Calculated properties

Compound, Case, Method, Remark, P.E. w.r.t. the resting slab and a non-interacting projectile [eV]
uncovered Pt(111) substrate, "one impact of a neutral 6.8 eV Xe atom, incident at 45° from the normal, on a line that passes 1.17 Å from Pt at the top and 1.94 Å from Pt at the top, slab at 0 K, at the moment of the greatest force on the projectile", PBEsol on r²SCAN geometries, "not checked against measurements; one trajectory, not a mean", 2.48